At the PET-OMAD-S (machine-learned potential) level, the (11-20) surface of TiTaSi2 (P-6m2) (8.7 Å film) shows a surface energy per unit area of 1.94 J/m^2.
At the RPBE level, a (100) slab of PtGe<sub>2</sub> (platinum digermanide) (Pnnm) (11.6 Å film) (remark: doubtful: it includes the strain energy of another functional's geometry) shows a surface energy per unit area of 1.28 J/m^2.
At the r2SCAN level, a (001)-oriented film of Ni<sub>2</sub>Pt (about 12 Å thick ({110} on the underlying cubic axes), with Cu for the outermost Ni) shows a total magnetic moment per atom of 0.44 μ_B/atom.
According to HSE06@PBE, Zn3O2S (Imm2) has a calculated band gap E<sub>g</sub> of 1.59 eV.
At the r2SCAN level, a substitutional Nb impurity at the Hf site (site 1 of 2) in Ni3Ti-type Pt<sub>3</sub>Hf (1 in 8) shows a substitution energy E<sub>sub</sub> of 2.20 eV.
At the r2SCAN level, RuOsB<sub>4</sub> (Pmm2) shows a volume of 9.1 Å³ per atom.
At the r2SCAN level, a substitutional N impurity at the O site (site 1 of 4) in SnTi<sub>2</sub>Sr<sub>3</sub>O<sub>9</sub> (P4/mmm) (1 in 18) shows a calculated maximum bandgap in the neighbourhood of the Fermi energy of 1.488 eV and a calculated HOMO-LUMO gap of 0.000 eV.
When KCl (Fm-3m) is measured, the formation enthalpy is -435.9 kJ/mol (sylvite, 298 K). According to r2SCAN, KCl (potassium chloride) has a formation energy per atom of -2.24 eV atom⁻¹.